Computed values

reaction Ir(EtCp)(chd)* + O* → Ir(cyclo[C(CHCH3)CHCHCHCH])(chd)* + OH* on Ir(111), chd: 1,3-cyclohexadiene; harmonic transition-state theory on rev-vdW-DF2 (remark: this method missed its lab check on barriers; an adsorbate's ring lies on the surface, and has nearly left its metal); base-10 logarithm of the per-site reverse rate constant in s⁻¹ at 300 °C and unit coverages -19.4